HSE run on hafnon (HfSiO₄), Ni_Hf defect, charge 0, spin 1, about C1 symmetry, nucleus: Ni with 6 O at 2.02 to 2.21 Å, part of the defect and with the most spin (remark: transition-metal guests' couplings missed their lab check; the orbital term is left out, and may be large) finished: axial ⁶¹Ni hyperfine coupling b (A∥ = a + 2b) = 3.07 MHz